1. wurtzite ZnO containing 33.3 at.% strontium relative to total cations, stress-free, one quasi-random Zn32Sr16O48 cell, uniform polarization reversal through the layered hexagonal structure: DFT (LDA) (remark: the same calculation in r2SCAN+rVV10 missed its lab check; real films switch at far lower fields) intrinsic coercive field from the path's steepest slope (forward) 19.0 MV/cm, intrinsic coercive field from the path's steepest slope (backward) 21.1 MV/cm
2. w-GaN:(Mg,O) with Mg substituting 2.08% of cations and O substituting 2.08% of anions, stress-free, one quasi-random Ga47MgN47O cell, uniform polarization reversal through the layered hexagonal structure: DFT (PBEsol) (remark: the same calculation in r2SCAN+rVV10 missed its lab check; real films switch at far lower fields) intrinsic coercive field from the path's steepest slope (forward) 38.5 MV/cm, intrinsic coercive field from the path's steepest slope (backward) 38.7 MV/cm
3. wurtzite AlN with Ca on 16.7% of the cation sites and Ti on 16.7% of the cation sites, stress-free, one quasi-random Al32Ca8Ti8N48 cell, uniform polarization reversal through the layered hexagonal structure: r2SCAN+rVV10 (remark: this method missed its lab check; real films switch at far lower fields) intrinsic coercive field from the path's steepest slope (forward) 22.8 MV/cm, intrinsic coercive field from the path's steepest slope (backward) 20.3 MV/cm
4. layer-ordered wurtzite GaN with Sc on 41.7% of cation sites, filling one basal plane after the next adjacent one, stress-free, Ga28Sc20N48 cell, uniform polarization reversal through the layered hexagonal structure: r2SCAN+rVV10 (remark: this method missed its lab check; real films switch at far lower fields) intrinsic coercive field from the path's steepest slope (forward) 21.0 MV/cm, intrinsic coercive field from the path's steepest slope (backward) 18.1 MV/cm
5. polar orthorhombic (Pca21) HfO₂ with Mg on 3.12% of the cation sites and compensating vacancies on 1.56% of the O sites, stress-free, one quasi-random Hf31MgO63 cell, uniform polarization reversal through the tetragonal structure: r2SCAN+rVV10 (remark: this method missed its lab check; real films switch at far lower fields) intrinsic coercive field from the path's steepest slope (forward) 17.1 MV/cm, intrinsic coercive field from the path's steepest slope (backward) 14.3 MV/cm
6. polar orthorhombic (Pca21) HfO2 with Ba on 9.38% of the cation sites and compensating vacancies on 4.69% of the O sites, stress-free, one quasi-random Hf29Ba3O61 cell, uniform polarization reversal with oxygen crossing the cation planes, through Pbcm: DFT (LDA) (remark: the same calculation in r2SCAN+rVV10 missed its lab check; a more distorted form of the stress-free polar phase is lower; includes an atom's hop to another site; real films switch at far lower fields) intrinsic coercive field from the path's steepest slope (forward) 18.0 MV/cm, intrinsic coercive field from the path's steepest slope (backward) 18.8 MV/cm
7. polar orthorhombic (Pca21) Hf₀.₅Zr₀.₅O₂ with Al on 6.25% of the cation sites and compensating vacancies on 1.56% of the O sites, stress-free, one quasi-random Hf15Zr15Al2O63 cell, uniform polarization reversal with oxygen crossing the cation planes, through Pbcm: DFT (LDA) (remark: the same calculation in r2SCAN+rVV10 missed its lab check; real films switch at far lower fields) intrinsic coercive field from the path's steepest slope (forward) 18.5 MV/cm, intrinsic coercive field from the path's steepest slope (backward) 16.1 MV/cm
8. wurtzite AlN containing 33.3 at.% scandium relative to total cations, stress-free, one quasi-random Al32Sc16N48 cell, uniform polarization reversal through the layered hexagonal structure: DFT (PBEsol) (remark: the same calculation in r2SCAN+rVV10 missed its lab check; real films switch at far lower fields) intrinsic coercive field from the path's steepest slope (forward) 8.9 MV/cm, intrinsic coercive field from the path's steepest slope (backward) 8.8 MV/cm
9. polar orthorhombic (Pca21) HfO₂ with Ba on 3.12% of the cation sites and compensating vacancies on 1.56% of the O sites, (111) film at 0% biaxial strain, one quasi-random Hf31BaO63 cell, uniform polarization reversal with oxygen crossing the cation planes, through Pbcm: DFT (LDA) (remark: the same calculation in r2SCAN+rVV10 missed its lab check; real films switch at far lower fields) intrinsic coercive field from the path's steepest slope (forward) 22.1 MV/cm, intrinsic coercive field from the path's steepest slope (backward) 19.9 MV/cm
10. Pca2₁ HfO₂ with 6.25% Ce on the cation sites, stress-free, one quasi-random Hf30Ce2O64 cell, uniform polarization reversal with oxygen crossing the cation planes, through Pbcm: r2SCAN+rVV10 (remark: this method missed its lab check; real films switch at far lower fields) intrinsic coercive field from the path's steepest slope (forward) 17.2 MV/cm, intrinsic coercive field from the path's steepest slope (backward) 17.2 MV/cm
11. ZrO₂ doped with 6.25% Mo (cation-site basis) in the polar orthorhombic Pca2_1 phase, with 3.12% cation vacancies (cation-site basis) as charge compensation, stress-free, one quasi-random Zr29Mo2O64 cell, uniform polarization reversal through the tetragonal structure: DFT (LDA) (remark: the same calculation in r2SCAN+rVV10 missed its lab check; real films switch at far lower fields) intrinsic coercive field from the path's steepest slope (forward) 11.4 MV/cm, intrinsic coercive field from the path's steepest slope (backward) 9.0 MV/cm
12. polar orthorhombic (Pca21) ZrO2 with Sc on 6.25% of the cation sites and compensating vacancies on 1.56% of the O sites, stress-free, one quasi-random Zr30Sc2O63 cell, uniform polarization reversal through the tetragonal structure: DFT (LDA) (remark: the same calculation in r2SCAN+rVV10 missed its lab check; real films switch at far lower fields) intrinsic coercive field from the path's steepest slope (forward) 8.2 MV/cm, intrinsic coercive field from the path's steepest slope (backward) 8.1 MV/cm
13. Lu,Ta-codoped polar orthorhombic HfO₂ (Pca2₁) with 6.25% Lu and 6.25% Ta on the cation sites, stress-free, one quasi-random Hf28Lu2Ta2O64 cell, uniform polarization reversal with the polar and spacer layers swapping roles: r2SCAN+rVV10 (remark: this method missed its lab check; another path to the same state is lower; real films switch at far lower fields) intrinsic coercive field from the path's steepest slope (forward) 15.7 MV/cm, intrinsic coercive field from the path's steepest slope (backward) 15.6 MV/cm
14. polar orthorhombic HfO₂ (space group Pca2₁), (101) film at +2% biaxial strain, uniform polarization reversal with oxygen crossing the cation planes, through Pbcm: r2SCAN+rVV10 (remark: this method missed its lab check; real films switch at far lower fields) intrinsic coercive field from the path's steepest slope (forward) 19.3 MV/cm, intrinsic coercive field from the path's steepest slope (backward) 19.3 MV/cm
15. polar orthorhombic (Pca21) ZrO₂ with Ca on 3.12% of the cation sites and compensating vacancies on 1.56% of the O sites, (001) film at 0% biaxial strain, one quasi-random Zr31CaO63 cell, uniform polarization reversal with the polar and spacer layers swapping roles: DFT (LDA) (remark: the same calculation in r2SCAN+rVV10 missed its lab check; real films switch at far lower fields) intrinsic coercive field from the path's steepest slope (forward) 7.5 MV/cm, intrinsic coercive field from the path's steepest slope (backward) 6.7 MV/cm
16. polar orthorhombic (Pca21) ZrO₂ with Sr on 3.12% of the cation sites and compensating vacancies on 1.56% of the O sites, (111) film at -2% biaxial strain, one quasi-random Zr31SrO63 cell, uniform polarization reversal through the tetragonal structure: r2SCAN+rVV10 (remark: this method missed its lab check; real films switch at far lower fields) intrinsic coercive field from the path's steepest slope (forward) 8.1 MV/cm, intrinsic coercive field from the path's steepest slope (backward) 5.7 MV/cm
17. Sn-doped polar orthorhombic (Pca2_1) ZrO₂ with Sn on 6.25% of the cation sites and uncompensated vacancies on 3.12% of the O sites, stress-free, one quasi-random Zr30Sn2O62 cell, uniform polarization reversal with oxygen crossing the cation planes, through Pbcm: DFT (LDA) (remark: the same calculation in r2SCAN+rVV10 missed its lab check; real films switch at far lower fields) intrinsic coercive field from the path's steepest slope (forward) 12.3 MV/cm, intrinsic coercive field from the path's steepest slope (backward) 12.3 MV/cm
18. polar orthorhombic Hf₀.₅Zr₀.₅O₂ whose cation sites are 6.25% Ga and 6.25% Sc, with 3.12% of the O sites vacant to compensate, stress-free, one quasi-random Hf14Zr14Ga2Sc2O62 cell, uniform polarization reversal with the polar and spacer layers swapping roles: r2SCAN+rVV10 (remark: this method missed its lab check; a more distorted form of the stress-free polar phase is lower; real films switch at far lower fields) intrinsic coercive field from the path's steepest slope (forward) 11.1 MV/cm, intrinsic coercive field from the path's steepest slope (backward) 5.5 MV/cm
19. polar orthorhombic (Pca21) ZrO₂ with Y on 6.25% of the cation sites and compensating vacancies on 1.56% of the O sites, (111) film at -2% biaxial strain, one quasi-random Zr30Y2O63 cell, uniform polarization reversal with the polar and spacer layers swapping roles: DFT (r2SCAN) (remark: the same calculation in r2SCAN+rVV10 missed its lab check; real films switch at far lower fields) intrinsic coercive field from the path's steepest slope (forward) 6.7 MV/cm, intrinsic coercive field from the path's steepest slope (backward) 4.2 MV/cm
20. polar orthorhombic (Pca21) HfO2 with N on 3.12% of the anion sites and compensating vacancies on 1.56% of the O sites, stress-free, Hf32O61N2 cell, uniform polarization reversal through the tetragonal structure: DFT (r2SCAN) (remark: the same calculation in r2SCAN+rVV10 missed its lab check; real films switch at far lower fields) intrinsic coercive field from the path's steepest slope (forward) 17.4 MV/cm, intrinsic coercive field from the path's steepest slope (backward) 13.6 MV/cm
21. wz-GaN:Zn,Zr with 25% Zn and 25% Zr as percentages of all cation sites, stress-free, one quasi-random Ga24Zn12Zr12N48 cell, uniform polarization reversal through the layered hexagonal structure: DFT (LDA) (remark: the same calculation in r2SCAN+rVV10 missed its lab check; real films switch at far lower fields) intrinsic coercive field from the path's steepest slope (forward) 17.6 MV/cm, intrinsic coercive field from the path's steepest slope (backward) 18.2 MV/cm
22. Pca2₁ ZrO₂ with 6.25% Ce on the cation sites, (111) film at -3% biaxial strain, one quasi-random Zr30Ce2O64 cell, uniform polarization reversal through the tetragonal structure: DFT (LDA) (remark: the same calculation in r2SCAN+rVV10 missed its lab check; real films switch at far lower fields) intrinsic coercive field from the path's steepest slope (forward) 12.7 MV/cm, intrinsic coercive field from the path's steepest slope (backward) 10.0 MV/cm
23. polar orthorhombic ZrO₂ whose cation sites are 6.25% Al and 6.25% Ga, with 3.12% of the O sites vacant to compensate, stress-free, one quasi-random Zr28Al2Ga2O62 cell, uniform polarization reversal with oxygen crossing the cation planes, through Pbcm: r2SCAN+rVV10 (remark: this method missed its lab check; the polar phase is strongly distorted; includes an atom's hop to another site; real films switch at far lower fields) intrinsic coercive field from the path's steepest slope (forward) 19.3 MV/cm, intrinsic coercive field from the path's steepest slope (backward) 11.8 MV/cm
24. wurtzite AlN containing 8.33 at.% indium relative to total cations, (0001) film at 0% biaxial strain, one quasi-random Al44In4N48 cell, uniform polarization reversal through the layered hexagonal structure: r2SCAN+rVV10 (remark: this method missed its lab check; real films switch at far lower fields) intrinsic coercive field from the path's steepest slope (forward) 39.3 MV/cm, intrinsic coercive field from the path's steepest slope (backward) 39.1 MV/cm
25. Pca2₁ HfO₂ with 6.25% Si on the cation sites, (111) film at -1% biaxial strain, one quasi-random Hf30Si2O64 cell, uniform polarization reversal through the tetragonal structure: DFT (LDA) (remark: the same calculation in r2SCAN+rVV10 missed its lab check; the tetragonal structure is distorted; real films switch at far lower fields) intrinsic coercive field from the path's steepest slope (forward) 12.5 MV/cm, intrinsic coercive field from the path's steepest slope (backward) 12.1 MV/cm
26. wurtzite AlN with B on 25% of the cation sites, with the dopants filling adjacent basal planes in turn, stress-free, Al36B12N48 cell, uniform polarization reversal through the layered hexagonal structure: DFT (LDA) (remark: the same calculation in r2SCAN+rVV10 missed its lab check; real films switch at far lower fields) intrinsic coercive field from the path's steepest slope (forward) 54.3 MV/cm, intrinsic coercive field from the path's steepest slope (backward) 54.2 MV/cm
27. Lu,Ta-codoped polar orthorhombic ZrO₂ (Pca2₁) with 6.25% Lu and 6.25% Ta on the cation sites, stress-free, one quasi-random Zr28Lu2Ta2O64 cell, uniform polarization reversal with oxygen crossing the cation planes, through Pbcm: DFT (PBEsol) (remark: the same calculation in r2SCAN+rVV10 missed its lab check; real films switch at far lower fields) intrinsic coercive field from the path's steepest slope (forward) 14.8 MV/cm, intrinsic coercive field from the path's steepest slope (backward) 14.9 MV/cm
28. Pca2₁ ZrO₂ with 6.25% Ge on the cation sites, stress-free, one quasi-random Zr30Ge2O64 cell, uniform polarization reversal with oxygen crossing the cation planes, through Pbcm: DFT (r2SCAN) (remark: the same calculation in r2SCAN+rVV10 missed its lab check; real films switch at far lower fields) intrinsic coercive field from the path's steepest slope (forward) 17.3 MV/cm, intrinsic coercive field from the path's steepest slope (backward) 17.3 MV/cm
29. Lu,Nb-codoped polar orthorhombic HfO₂ (Pca2₁) with 12.5% Lu and 12.5% Nb on the cation sites, stress-free, one quasi-random Hf24Lu4Nb4O64 cell, uniform polarization reversal through the tetragonal structure: DFT (r2SCAN) (remark: the same calculation in r2SCAN+rVV10 missed its lab check; real films switch at far lower fields) intrinsic coercive field from the path's steepest slope (forward) 12.3 MV/cm, intrinsic coercive field from the path's steepest slope (backward) 13.7 MV/cm
30. polar orthorhombic (Pca21) HfO₂ with Lu on 12.5% of the cation sites and compensating vacancies on 3.12% of the O sites, stress-free, one quasi-random Hf28Lu4O62 cell, uniform polarization reversal with oxygen crossing the cation planes, through Pbcm: DFT (PBEsol) (remark: the same calculation in r2SCAN+rVV10 missed its lab check; real films switch at far lower fields) intrinsic coercive field from the path's steepest slope (forward) 20.9 MV/cm, intrinsic coercive field from the path's steepest slope (backward) 27.1 MV/cm
31. wurtzite ZnO with 2.08% uncompensated vacancies on the oxygen sublattice, stress-free, Zn48O47 cell, uniform polarization reversal through the layered hexagonal structure: r2SCAN+rVV10 (remark: this method missed its lab check; real films switch at far lower fields) intrinsic coercive field from the path's steepest slope (forward) 18.5 MV/cm, intrinsic coercive field from the path's steepest slope (backward) 18.5 MV/cm
32. wurtzite Al0.67Sc0.33N with Ga on 33.3% of the cation sites, stress-free, one quasi-random Sc16Al16Ga16N48 cell, uniform polarization reversal through the layered hexagonal structure: DFT (r2SCAN) (remark: the same calculation in r2SCAN+rVV10 missed its lab check; real films switch at far lower fields) intrinsic coercive field from the path's steepest slope (forward) 17.8 MV/cm, intrinsic coercive field from the path's steepest slope (backward) 18.2 MV/cm